First-principles data

When monoclinic CrRuSi2 (P21) (double counting: fixed, bands: pbesol, kelvin: 600) is calculated with PBEsol+DMFT at 600 K with a fixed double counting, paramagnetic, the paramagnet's gap by DMFT is 0.0 eV, the mass enhancement by DMFT is 2.07, the electronic heat capacity coefficient γ by DMFT, per formula unit is 18.2 mJ/(mol K²), the paramagnet's largest lasting local moment along one axis by DMFT is 1.09 μB and the largest instantaneous local moment along one axis by DMFT is 2.21 μB.
When orthorhombic MnGeS3 (C2221) is calculated with r2SCAN, the calculated band gap is 2.28 eV.
When YPt7In2 (I4/mmm) is calculated with r2SCAN, the shear modulus is 47.6 GPa and the Young's modulus is 130 GPa.
When Mn2Au3Sb3 (P63cm) is calculated with r2SCAN+rVV10 (remark: the magnetic order is undecided), the net magnetic moment is 1.09 μB/atom.
We ran r2SCAN+U on orthorhombic Mn2F5 (Cmcm) and found that its net magnetic moment is 0.00 μB/atom.
We ran r2SCAN on Ca4Y4Mn2Fe2GaZr3O24 (Cc) and found that its largest atomic moment is 3.89 μB, its magnetisation is 0.00 T and its lead of parallel spins over the best other order is -32 meV per magnetic atom.
We ran r2SCAN on monoclinic TiSi3 (P21/m) and found that its volume is 15.4 Å³/atom.
When orthorhombic Ca2Ga2O5 (Ima2) is calculated with r2SCANh, the calculated band gap is 3.91 eV.
When Tl5Y3S12 (C2/m) is calculated with r2SCAN, the shear modulus is 19 GPa and the Young's modulus is 49 GPa.
We ran r2SCAN on rhombohedral HfVF6 (R-3) and found that its density is 4.40 g/cm³, its energy above competing phases is 0 meV/atom and its cohesive energy is 5.73 eV/atom.
We ran r2SCAN+U+rVV10 on monoclinic Cu4PtO5 (C2/m) and found that its shear modulus is 33 GPa and its Young's modulus is 91 GPa.
We ran r2SCAN on Nb3VN4 (P63/mmc) and found that its largest atomic moment is 1.39 μB, its magnetisation is 0.00 T, its size of the spin polarisation at Fermi level is 0.00 % and its lead of parallel spins over the best other order is -158.8 meV per magnetic atom.
We ran r2SCAN on CuHfVO5 (P-3m1) and found that its density is 4.60 g/cm³, its energy above competing phases is 230 meV/atom and its cohesive energy is 6.04 eV/atom.
When monoclinic Mn3TiN3 (P2/m) is calculated with r2SCAN, the volume is 10.5 Å³/atom.
When monoclinic Ga8Si (P21/c) is calculated with r2SCAN, the formation energy is 0.04 eV/atom.
When tetragonal CsAuBr3 perovskite (I4/mmm) is calculated with r2SCAN+rVV10, the formation energy is -1.03 eV/atom.
When trigonal Nb2V5Cu3 (P-3m1) is calculated with r2SCAN, the density is 7.44 g/cm³, the energy above competing phases is 69 meV/atom, the cohesive energy is 4.76 eV/atom and the states at Fermi level is 0.79 per eV per atom.
When triclinic K3CoFe3O8 (P1) is calculated with HSE06, the net magnetic moment is 1.33 μB/atom.
When orthorhombic Ni3Pd5Te (Amm2) (double counting: fixed, bands: r2scan, kelvin: 600) is calculated with r2SCAN+DMFT at 600 K with a fixed double counting, the magnetic ions' share of the states at the poorer edge of the gap by DMFT, taken as 0 if there is no gap or a wide band sets it is 0.00 %.
When BaMn3Se4 (P3121) is calculated with r2SCAN, the density is 4.62 g/cm³, the energy above competing phases is 22 meV/atom and the cohesive energy is 4.02 eV/atom.
When orthorhombic Y2CoNi9 (Imm2) is calculated with r2SCAN, the formation energy is -0.25 eV/atom.
When monoclinic Sr2Zn2SiN4 (P21/c) is calculated with r2SCAN, the volume is 14.0 Å³/atom.
When tetragonal Ti2SnO6 (P42/mnm) is calculated with r2SCAN+U+rVV10, the volume is 10.9 Å³/atom.
When triclinic Zn3TeSe2O4 (P1) is calculated with r2SCAN+rVV10, the formation energy is -1.13 eV/atom.
We ran r2SCAN on monoclinic Ba2LuO3(O2) (Cm) (remark: the magnetic order is undecided) and found that its net magnetic moment is 0.12 μB/atom.
We ran r2SCAN on monoclinic ScTi3N5 (Cm) and found that its density is 4.18 g/cm³ and its cohesive energy is 6.40 eV/atom.
We ran r2SCAN+rVV10 on monoclinic Al2MoSe4 (C2/c) and found that its net magnetic moment is 0.00 μB/atom.
We ran r2SCAN on the (001) facet of orthorhombic Hf2Ta2HgSi (F222) and found that its work function is 4.41 eV.
We ran r2SCAN on B4 magnesium selenide and found that its volume is 26.3 Å³/atom.
We ran r2SCAN+DMFT at 600 K with a fixed double counting on tetragonal Fe2Pd3Si (P4/mmm) (double counting: fixed, bands: r2scan, kelvin: 600) and found that its magnetic ions' share of the states at the poorer edge of the gap by DMFT, taken as 0 if there is no gap or a wide band sets it is 0.00 % and its mean lasting moment of the Fe atoms by DMFT is 2.75 μB.
We ran r2SCAN+U on rhombohedral BaMnF6 (R-3m) and found that its volume is 13.8 Å³/atom.
When rhombohedral MgGaAsPo (R3m) (start: HSE06) is calculated with G0W0@HSE06 with spin-orbit coupling, the margin of the class by G0W0 is 0.51 eV.